Computed values

* Ca–Pb pair (neutral atoms, isolated), lowest-lying state found, measured from the free-atom dissociation limit: scalar-relativistic MP2 (remark: not checked against measurements) interaction energy (0.45 Å apart) 3084.0 eV, interaction energy (0.5 Å apart) 2254.0 eV, interaction energy (0.6 Å apart) 1284.8 eV, interaction energy (0.7 Å apart) 754.4 eV, interaction energy (0.8 Å apart) 460.1 eV, interaction energy (0.9 Å apart) 293.5 eV
* an isolated pair of neutral In and La atoms, lowest electronic state found, relative to the separate atoms: scalar-relativistic PBE0 (remark: not checked against measurements) interaction energy (1.4 Å apart) 61.27 eV, interaction energy (1.5 Å apart) 42.77 eV, interaction energy (1.6 Å apart) 29.68 eV, interaction energy (1.8 Å apart) 13.81 eV, interaction energy (2 Å apart) 5.902 eV, interaction energy (2.2 Å apart) 2.027 eV
* Ag–Bi pair (neutral atoms, isolated), lowest-lying state found, measured from the free-atom dissociation limit: scalar-relativistic Hartree-Fock (remark: not checked against measurements) interaction energy (0.9 Å apart) 533.0 eV, interaction energy (1 Å apart) 341.3 eV, interaction energy (1.1 Å apart) 224.0 eV
* an isolated pair of neutral K and Ru atoms, lowest electronic state found, relative to the separate atoms: scalar-relativistic CCSD(T) (remark: not checked against measurements) interaction energy (2.4 Å apart) -0.540 eV, interaction energy (2.6 Å apart) -0.946 eV
* Na–Te pair (neutral atoms, isolated), lowest-lying state found, measured from the free-atom dissociation limit: scalar-relativistic r2SCAN (remark: not checked against measurements) interaction energy (1.3 Å apart) 27.98 eV, interaction energy (1.4 Å apart) 19.22 eV, interaction energy (1.5 Å apart) 13.30 eV, interaction energy (1.6 Å apart) 9.129 eV, interaction energy (1.8 Å apart) 3.867 eV, interaction energy (2 Å apart) 0.995 eV
* Ne–Co pair (neutral atoms, isolated), lowest-lying state found, measured from the free-atom dissociation limit: scalar-relativistic ωB97M-V (remark: not checked against measurements) interaction energy (0.45 Å apart) 731.0 eV, interaction energy (0.5 Å apart) 524.3 eV, interaction energy (0.6 Å apart) 290.3 eV, interaction energy (0.7 Å apart) 174.3 eV, interaction energy (0.8 Å apart) 109.5 eV, interaction energy (0.9 Å apart) 69.06 eV
* Be–Mo pair (neutral atoms, isolated), lowest-lying state found, measured from the free-atom dissociation limit: scalar-relativistic Hartree-Fock (remark: not checked against measurements) interaction energy (0.35 Å apart) 1026.1 eV, interaction energy (0.4 Å apart) 725.5 eV, interaction energy (0.45 Å apart) 524.9 eV, interaction energy (0.5 Å apart) 388.8 eV, interaction energy (0.6 Å apart) 226.9 eV, interaction energy (0.7 Å apart) 139.7 eV
* Li–Nb pair (neutral atoms, isolated), lowest-lying state found, measured from the free-atom dissociation limit: scalar-relativistic CCSD(T) (remark: not checked against measurements) interaction energy (0.1 Å apart) 8466.9 eV, interaction energy (0.125 Å apart) 5850.4 eV, interaction energy (0.15 Å apart) 4231.8 eV, interaction energy (0.2 Å apart) 2460.5 eV, interaction energy (0.25 Å apart) 1594.1 eV, interaction energy (0.3 Å apart) 1102.1 eV
* H–Re pair (neutral atoms, isolated), lowest-lying state found, measured from the free-atom dissociation limit: scalar-relativistic ωB97M-V (remark: not checked against measurements) interaction energy (0.3 Å apart) 504.1 eV, interaction energy (0.35 Å apart) 346.8 eV, interaction energy (0.4 Å apart) 246.5 eV
* Al–Cd pair (neutral atoms, isolated), lowest-lying state found, measured from the free-atom dissociation limit: scalar-relativistic MP2 (remark: not checked against measurements) interaction energy (0.2 Å apart) 11146.3 eV, interaction energy (0.25 Å apart) 6849.6 eV, interaction energy (0.3 Å apart) 4530.5 eV, interaction energy (0.35 Å apart) 3161.6 eV, interaction energy (0.4 Å apart) 2244.0 eV, interaction energy (0.45 Å apart) 1610.1 eV
* Na–Cl pair (neutral atoms, isolated), lowest-lying state found, measured from the free-atom dissociation limit: scalar-relativistic CCSD(T) (remark: not checked against measurements) interaction energy (0.4 Å apart) 907.5 eV, interaction energy (0.45 Å apart) 695.2 eV, interaction energy (0.5 Å apart) 522.8 eV, interaction energy (0.6 Å apart) 291.8 eV, interaction energy (0.7 Å apart) 170.4 eV, interaction energy (0.8 Å apart) 105.1 eV
* Mn–Sr pair (neutral atoms, isolated), lowest-lying state found, measured from the free-atom dissociation limit: scalar-relativistic LDA (remark: not checked against measurements) interaction energy (0.6 Å apart) 880.6 eV, interaction energy (0.7 Å apart) 518.1 eV, interaction energy (0.8 Å apart) 301.2 eV, interaction energy (0.9 Å apart) 177.5 eV, interaction energy (1 Å apart) 108.9 eV, interaction energy (1.1 Å apart) 67.25 eV
* an isolated pair of neutral Ar and Ba atoms, lowest electronic state found, relative to the separate atoms: scalar-relativistic r2SCAN (remark: not checked against measurements) interaction energy (0.25 Å apart) 10265.7 eV, interaction energy (0.3 Å apart) 6700.2 eV, interaction energy (0.35 Å apart) 4517.7 eV, interaction energy (0.4 Å apart) 3178.4 eV, interaction energy (0.45 Å apart) 2316.7 eV, interaction energy (0.5 Å apart) 1734.5 eV
* an isolated pair of neutral F and Ca atoms, lowest electronic state found, relative to the separate atoms: scalar-relativistic LDA (remark: not checked against measurements) interaction energy (0.9 Å apart) 47.13 eV, interaction energy (1 Å apart) 28.23 eV, interaction energy (1.1 Å apart) 16.43 eV, interaction energy (1.2 Å apart) 8.352 eV, interaction energy (1.3 Å apart) 2.659 eV, interaction energy (1.4 Å apart) -1.244 eV
* He–Xe pair (neutral atoms, isolated), lowest-lying state found, measured from the free-atom dissociation limit: scalar-relativistic Hartree-Fock (remark: the same calculation in r2SCAN missed its lab check on noble gases' repulsion below 80 eV) interaction energy (0.8 Å apart) 71.48 eV, interaction energy (0.9 Å apart) 48.20 eV, interaction energy (1 Å apart) 33.94 eV, interaction energy (1.1 Å apart) 24.82 eV, interaction energy (1.2 Å apart) 18.59 eV, interaction energy (1.3 Å apart) 14.09 eV
* Ti–Pd pair (neutral atoms, isolated), lowest-lying state found, measured from the free-atom dissociation limit: scalar-relativistic ωB97M-V (remark: not checked against measurements) interaction energy (1.2 Å apart) 42.75 eV, interaction energy (1.3 Å apart) 25.65 eV, interaction energy (1.4 Å apart) 14.90 eV, interaction energy (1.5 Å apart) 8.295 eV, interaction energy (1.6 Å apart) 4.296 eV, interaction energy (1.8 Å apart) 0.493 eV
* Fe–Sn pair (neutral atoms, isolated), lowest-lying state found, measured from the free-atom dissociation limit: scalar-relativistic CCSD(T) (remark: not checked against measurements) interaction energy (2.2 Å apart) -0.842 eV
* an isolated pair of neutral Sc and Se atoms, lowest electronic state found, relative to the separate atoms: scalar-relativistic MP2 (remark: not checked against measurements) interaction energy (0.6 Å apart) 703.6 eV, interaction energy (0.7 Å apart) 430.5 eV, interaction energy (0.8 Å apart) 276.5 eV, interaction energy (0.9 Å apart) 179.7 eV, interaction energy (1 Å apart) 116.3 eV, interaction energy (1.1 Å apart) 75.08 eV
* an isolated pair of neutral V and Ta atoms, lowest electronic state found, relative to the separate atoms: scalar-relativistic PBE0 (remark: not checked against measurements; lacks spin-orbit coupling, which matters here) interaction energy (1 Å apart) 121.2 eV, interaction energy (1.1 Å apart) 71.21 eV, interaction energy (1.2 Å apart) 41.16 eV, interaction energy (1.3 Å apart) 22.89 eV, interaction energy (1.4 Å apart) 12.02 eV, interaction energy (1.5 Å apart) 5.389 eV
* an isolated pair of neutral Cr and Os atoms, lowest electronic state found, relative to the separate atoms: scalar-relativistic PBE0 (remark: not checked against measurements; lacks spin-orbit coupling, which matters here) interaction energy (1.6 Å apart) 2.155 eV, interaction energy (1.8 Å apart) -0.425 eV, interaction energy (2 Å apart) -1.300 eV
* an isolated pair of neutral V and Re atoms, lowest electronic state found, relative to the separate atoms: scalar-relativistic MP2 (remark: not checked against measurements; lacks spin-orbit coupling, which matters here; less sure, as one determinant describes the pair poorly) interaction energy (1.8 Å apart) -1.712 eV
* Ni–Cd pair (neutral atoms, isolated), lowest-lying state found, measured from the free-atom dissociation limit: scalar-relativistic MP2 (remark: not checked against measurements) interaction energy (1.8 Å apart) 3.720 eV, interaction energy (2 Å apart) 0.893 eV, interaction energy (2.2 Å apart) -1.054 eV, interaction energy (2.4 Å apart) -0.492 eV
* Mn–Y pair (neutral atoms, isolated), lowest-lying state found, measured from the free-atom dissociation limit: scalar-relativistic Hartree-Fock (remark: not checked against measurements) interaction energy (0.6 Å apart) 913.0 eV, interaction energy (0.7 Å apart) 535.9 eV, interaction energy (0.8 Å apart) 309.0 eV, interaction energy (0.9 Å apart) 183.0 eV, interaction energy (1 Å apart) 112.8 eV, interaction energy (1.1 Å apart) 72.52 eV
* Fe–Se pair (neutral atoms, isolated), lowest-lying state found, measured from the free-atom dissociation limit: scalar-relativistic ωB97M-V (remark: not checked against measurements) interaction energy (2 Å apart) -2.320 eV